Computed values

orthorhombic Ag5 Au3 V2 (Amm2) was studied in DFT (PBEsol) (remark: doubtful), where its volume equals 16.1 Å³ per atom. LaPd4Zn (F-43m) was studied in optB88-vdW, where its volume equals 18.8 Å³ per atom. Within r2SCAN meta-GGA, triclinic Mg1 P1 Sb3 Si2 Zn1 (P1) (+0.8% uniaxial strain along [001]) is found to have a volume of 26.4 Å³ per atom. Ba2MgS2Cl2 (I4/mmm) was studied in SevenNet-0 (machine-learned potential), where its volume equals 29.0 Å³ per atom. monoclinic Cd2 K2 O1 Se2 (C2/m) (-1.5% biaxial strain in the (010) plane) was studied in HSE06 hybrid DFT, where its volume equals 25.3 Å³ per atom. orthorhombic Hg2 S2 Te3 Zn3 (Imm2) (-1% uniaxial strain along [100]) was studied in r2SCAN meta-GGA, where its volume equals 27.1 Å³ per atom. Ti7MnGe4 (C2/m) was studied in PET-OMAD-S (machine-learned potential), where its volume equals 15.1 Å³ per atom. monoclinic Bi1 La1 Na2 S3 Te1 (Pm) was studied in OFR2, where its volume equals 25.9 Å³ per atom.